Computed values

cubic Y₂O₃ in Ia3̄, cubic, H at an interstitial site adjacent to a vacant Y site by PBE0 → association energy (Va_Y′′′ + Hᵢ• -> (Va_Y–Hᵢ)′′, energy cost of separating the pair) 1.96 eV, association energy (Va_Y′′′ + Hᵢ′ -> (Va_Y–Hᵢ)′′′′, energy cost of separating the pair) -0.91 eV
SrCu₂O₃ in Cmmm, orthorhombic, neutral vacant Sr site, Sr-rich by DFT (r2SCAN) → defect formation enthalpy ΔH_f 7.25 eV
monoclinic HfO₂, Lu replacing Hf adjacent to Ba replacing Hf by hybrid DFT (HSE06) (remark: the host may rearrange around Ba_Hf–Lu_Hf(0); the host may rearrange around Ba_Hf(+1); a lower state of Ba_Hf(+1) may be missing) → association energy (Fermi level at the host's own trapped hole's level, energy cost of separating the pair) -0.08 eV
CaV₄O₁₀ in Pmm2, orthorhombic, (011) face, top layer O, then O, O, V, V, half a plane of O and O by DFT (r2SCAN) → vacuum work function 5.66 eV
Rb₂ZnH₄ in Pnma, orthorhombic, In replacing Zn by hybrid DFT (HSE06) (remark: further charges may be stable) → transition level ε(+/−) measured from the VBM 3.88 eV, transition level ε(+/−) measured down from the CBM 1.31 eV
HfZrO4 in Pc, La on Hf's site next to Mg on Hf's site, an ordered alloy by hybrid DFT (HSE06) → association energy (E_F = E_v + E_g/2, energy cost of separating the pair) -0.16 eV, association energy (n-type limit, E_F = E_c, energy cost of separating the pair) -0.16 eV
CaAl₂SiO₆ in Cc, monoclinic, F replacing O, site 4a at 0.37 0.22 0.08 by r2SCAN with HSE06 band edges → N_unpaired (q = +1) 0.00, N_unpaired (q = 0) 1, N_unpaired (q = -1) 0.00
Ba₃GdInS₆ in R3̄c, rhombohedral, (055̄4) face, top layer S, then S and S, from the bulk band edges by hybrid DFT (HSE06) → EA 2.22 eV
hexagonal BaTiO3 in P63/mmc, interstitial O, in the growth that favours it most by r2SCAN with HSE06 band edges (remark: further charges may be stable; The perfect crystal gains by a distortion that a defect or a carrier set off in another calculation, so it is probably unstable at 0 K, and these numbers are for the undistorted form) → defect formation energy at the valence band maximum (q = 0) 2.77 eV, defect formation energy at the valence band maximum (q = -1) 5.44 eV, defect formation energy at the valence band maximum (q = -2) 7.15 eV
NASICON-type SrZr₄(PO₄)₆, Cl replacing O, site 18f at 0.06 0.22 0.4, in the growth that favours it most by r2SCAN with HSE06 band edges → defect formation energy at the valence band maximum (q = +1) -2.23 eV, defect formation energy at the valence band maximum (q = 0) 2.61 eV, defect formation energy at the valence band maximum (q = -1) 6.24 eV
BaSiO₃ in P2₁2₁2₁, orthorhombic, Al replacing Si, in the growth that favours it most by r2SCAN with HSE06 band edges → defect formation energy at the valence band maximum (q = +1) 1.46 eV, defect formation energy at the valence band maximum (q = 0) 2.26 eV, defect formation energy at the valence band maximum (q = -1) 3.69 eV
Ba₂Cu₂CrF₁₂ in P1̄, triclinic by DFT (r2SCAN) → magnetic moment per atom 0.00 μB/atom